DFT results

Formula; Space group; Case; Method; Remark; Result
hexagonal Ta₂AlC; P6₃/mmc; F at a vacancy trap on the Ta sublattice, F with 3 Al and 1 Ta neighbors; DFT (r2SCAN); not checked against measurements; "ZPE-uncorrected E_bind(F_i–vacancy) with attraction taken as positive 0.91 eV; interstitial F–vacancy binding energy including zero-point energy (positive = attractive) 0.90 eV"
cubic platinum dialuminide; Fm3̄m; F at a vacancy trap on the Pt sublattice, F at a site neighboring 2 Al; RPBE on rescaled r2SCAN geometries; "not checked against measurements; the lowest interstitial has a host atom off its site, which may take a high barrier to reach; in the undisturbed crystal it would dissolve less, bind to vacancies more strongly and perhaps move faster"; "ZPE-uncorrected E_bind(F_i–vacancy) with attraction taken as positive 1.70 eV; zero-point-corrected vacancy binding energy E_bind of interstitial F (ZPE from r2SCAN, positive when binding is favorable) 1.70 eV"
tetragonal tungsten disilicide; I4/mmm; F at a vacancy trap on the W sublattice, F at a site neighboring 1 Si; r2SCAN+rVV10 on rescaled r2SCAN geometries; not checked against measurements; "ZPE-uncorrected E_bind(F_i–vacancy) with attraction taken as positive 4.65 eV; zero-point-corrected vacancy binding energy E_bind of interstitial F (ZPE from r2SCAN, positive when binding is favorable) 4.66 eV"
cubic zirconium carbide; Fm3̄m; F at a vacancy trap on the Zr sublattice, F environment: 5 Zr + 2 C, off-lattice host C; RPBE on rescaled r2SCAN geometries; "not checked against measurements; the lone vacancy reconstructs, with host C displaced off the lattice sites"; "ZPE-uncorrected E_bind(F_i–vacancy) with attraction taken as positive 4.16 eV; zero-point-corrected vacancy binding energy E_bind of interstitial F (ZPE from r2SCAN, positive when binding is favorable) 4.16 eV"